Simulation summary

At the DFT (r2SCAN) level, monoclinic ordered Mg0.5Zn0.5TiO3 (space group C2/c) shows a calculated least direct gap of 3.86 eV.
At the r²SCAN+rVV10 level, monoclinic KGe5Br11 (space group C2/m) shows a field gradient Vzz (K) of 1.88 ×10²¹ V/m², a field gradient's asymmetry (K) of 0.92, a quadrupole coupling size (K) of 2.75 MHz and a highest NQR line (K) of 1.56 MHz.
According to DFT (r2SCAN), cubic ordered Ga0.75Al0.25N (space group P-43m) has a field gradient's asymmetry (N) of 0.00, a quadrupole coupling size (N) of 0.799 MHz and a highest NQR line (N) of 0.599 MHz.
According to DFT (r2SCAN), Mg2Pd3O8 (space group C2/m) has a bulk modulus of 137 GPa.
At the hybrid DFT (HSE06) level, orthorhombic LaMnN3 (space group Cmcm) shows a calculated band gap of 0.52 eV.
At the r²SCAN+SOC level, monoclinic ScVO4 (space group P2_1/c) shows a valence spin splitting of 0.00 meV, a valence spin splitting coefficient α of 0.00 eV Å, a conduction spin splitting of 0.00 meV and a conduction spin splitting coefficient α of 0.00 eV Å.
At the DFT (r2SCAN) level, rhombohedral Sc3VFe8 (space group R3m) shows a mean Bader charge (Sc) of 1.44 e, a mean Bader charge (V) of 0.69 e and a mean Bader charge (Fe) of -0.63 e.
At the hybrid DFT (HSE06) level, monoclinic Ba2NbVS6 (space group C2/m) shows a calculated least direct gap of 1.11 eV.